Calculated properties

When Sn substituting for Cu at the Σ5 (310)[001] symmetric tilt grain boundary in θ-CuAl2 (solute concentration per unit boundary area: 1.1 nm⁻²) is calculated with r2SCAN (remark: not checked against measurements; may include another fault beside the boundary), the E_seg (best site, relative to the matching site in bulk CuAl2, negative if bound) is -0.34 eV.